When Y4N2Te3 (Pnnm) (temperature: 300) is calculated with Boltzmann equation in r2SCAN, the mean lattice thermal conductivity at 300 K by the Boltzmann equation in r2SCAN is 2.59 W/(m K), the lattice thermal conductivity in its worst direction at 300 K by the Boltzmann equation in r2SCAN is 1.99 W/(m K), the ratio of the best direction's lattice thermal conductivity to the worst's at 300 K by the Boltzmann equation in r2SCAN is 1.89, the mean width of the phonons, as a share of their frequency, at 300 K by the Boltzmann equation in r2SCAN is 2.00 % and the share of the lattice thermal conductivity that is tunnelling between modes at 300 K by the Boltzmann equation in r2SCAN is 6.00 %.